Simulation summary

PbBi2HfO6 (R32), at 6 GPa; DFT-PBE; mean atomic volume: 15.8 Å³/atom
CaBAs (C2/m, no. 12); DFT (LDA); D(E) averaged from about 0.2 eV below to about 0.2 eV above EF: 0.750 states/eV per atom
LiAgH2 (R-3m); PBE+D3; Debye temperature derived from elastic moduli: 291.8 K
KCaCO3F (P-6m2, no. 187); DFT-r2SCAN (remark: without LO-TO splitting); highest Γ-point phonon frequency: 1475 1/cm
Ti2Mo2CN3 (Imm2, no. 44), +2.25% [001]/[100] shear strain; DFT-PBEsol; avg. NN distance rNN: 2.119 Å; shortest N–neighbor distance in the first coordination shell: 2.106 Å; maximum first-shell bond length around nitrogen: 2.196 Å
Mo6SbSe8 (R-3, no. 148); DFT-r2SCAN; D(E) averaged from about 0.4 eV below to about 0.4 eV above EF: 0.358 states/eV per atom
Cs2PbHgBr6 (P4/mmm, no. 123); PET-OMat-S (machine-learned potential); B0: 19 GPa
BaCaTi2O6 (P4mm, no. 99); r2SCAN+rVV10; elastic constant C33: 132.1 GPa; elastic constant C44: 16.06 GPa; Hill-averaged Poisson ratio: 0.346; longitudinal wave velocity of the polycrystalline aggregate: 6.203 km/s; transverse sound velocity vt of the polycrystalline aggregate: 3.013 km/s; Debye temperature derived from elastic moduli: 438.1 K